Calculated properties

According to SCAN, GaAlPSb (Pm) has a calculated E_gap (HOMO-LUMO) of 0.178 eV.
According to r2SCAN meta-GGA, Hg substituting for Al (site 4 of 4) in Ag5Cu2Al7 (P-6m2) (14.3% Hg) has a density of states N(E) averaged over approximately E_F ± 0.4 eV of 0.227 states/eV per atom.
At the MS-B86bl level, a neutral interstitial nitrogen atom in hexagonal Ir6 Mo1 Rh1 (No. 187) (24-atom cell, from the pure elements) (remark: doubtful: it includes the strain energy of another functional's geometry) shows a ΔE_f of 3.11 eV.
According to r2SCAN meta-GGA, a film with its surfaces parallel to the (100) planes of Ge1 K2 Mg1 Se4 (about 12 Å thick (on the ordered crystal's own axes)) has an electron affinity (EA) of 3.61 eV.
According to optPBE-vdW, orthorhombic Ni3 Rh1 Si2 (010) (No. 26) (13.8 Å film) (remark: doubtful: it includes the strain energy of another functional's geometry) has a specific surface energy of 2.12 J/m^2.
According to r2SCAN+D3(BJ)-ATM, monoclinic Al2 Ga3 In3 P8 (No. 6) has a calculated largest energy gap near the Fermi level of 1.469 eV and a calculated E_gap (HOMO-LUMO) of 1.469 eV.
According to r2SCAN meta-GGA, a molybdenum-for-titanium substitution in orthorhombic calcium titanate (No. 62) (25% Mo) has a calculated largest energy gap near the Fermi level of 2.386 eV and a calculated E_gap (HOMO-LUMO) of 0.000 eV. In the lab, undoped CaTiO3 (perovskite, Pnma) shows a band gap of 3.5 eV (approximate).
At the HSE12s level, orthorhombic Ru1 Ti3 (010) (No. 63) (8.8 Å film) shows a density of states N(E) averaged over approximately E_F ± 0.2 eV of 0.651 states/eV per atom.
At the GGA-PBEsol level, a copper-for-zinc substitution in orthorhombic Al1 N1 O2 Zn2 (No. 36) (1 in 12) shows a total spin moment m_s of the cell of 1 Bohr magnetons and a max. atomic spin moment m_s of 0.497 Bohr magnetons.
At the GGA-PBEsol level, a sodium-for-calcium substitution in rhombohedral Ca2 Ru1 Zn3 (No. 166) (1 in 8) shows a density of states N(E) averaged over approximately E_F ± 0.4 eV of 0.468 states/eV per atom.
According to GGA-PBEsol, a neutral vacancy on the silver sublattice in trigonal Ag2 Ba1 Sr1 Zn2 (No. 164) (24-atom cell) has a density of states N(E) averaged over approximately E_F ± 0.4 eV of 0.651 states/eV per atom.
At the HSE06 hybrid DFT level, rhombohedral Ag2 In4 La1 Pd1 (No. 166) shows a density of states N(E) averaged over approximately E_F ± 0.4 eV of 0.352 states/eV per atom.
At the r2SCAN+D3(BJ) level, triclinic Se4 Sn1 V1 (No. 2) shows an average volume per atom of 23.2 Å³ per atom.
According to BEEF-vdW, a germanium-for-selenium substitution in B3 beryllium selenide (1 in 27) (remark: doubtful) has a substitution energy E_sub of 4.36 eV.
According to N12-SX, rhombohedral Ir1 K1 Se2 (No. 166) has a calculated VBM–CBM gap of 2.03 eV.
At the rev-vdW-DF2 level, tetragonal C5 Hf4 V1 (No. 139) shows a density of states N(E) averaged over approximately E_F ± 0.2 eV of 0.298 states/eV per atom.
At the r2SCAN meta-GGA level, a film with its surfaces parallel to the (100) planes of Al5 Pd2 Zr1 (about 10 Å thick (on the ordered crystal's own axes), with Ga for the outermost Al) shows an E_vac − E_F of 4.53 eV.
According to r2SCAN meta-GGA, monoclinic Al6 Pd5 (No. 12) has an average volume per atom of 14.9 Å³ per atom.
At the GGA-PBEsol level, orthorhombic Au2 Se4 Sn1 Sr1 (010) (No. 23) (19.7 Å film) shows a specific surface energy of 0.31 J/m^2.
At the r2SCAN+rVV10 level, the (100) surface of Mn4RhCo3 (I4/mmm) (6.1 Å film) shows a density of states N(E) averaged over approximately E_F ± 0.2 eV of 0.550 states/eV per atom, a degree of spin polarisation around E_F of -3.72 % and a max. atomic spin moment m_s of 3.808 Bohr magnetons.
According to GGA-PBEsol, a rhenium-for-molybdenum substitution (next to 2 V and 6 W) in orthorhombic Mo6 V1 W5 (No. 71) (1 in 12) (remark: doubtful: it relaxed to a cell whose proportions differ from the given one's by over 8%) has a density of states N(E) averaged over approximately E_F ± 0.4 eV of 0.515 states/eV per atom.
According to GGA-PBEsol, monoclinic Fr3 Lu1 S6 Y2 (No. 12) has a bulk modulus B_0 of 46 GPa.
According to DFT-LDA, L12 NbRh3 (remark: doubtful: it includes the strain energy of another functional's geometry) has a formation energy of -0.51 eV per atom.
At the DFT-LDA level, a nanosheet of tetragonal At1 Ca1 F1 (No. 129) (1 layer) (remark: doubtful: it includes the strain energy of another functional's geometry) shows a formation energy of -2.90 eV per atom.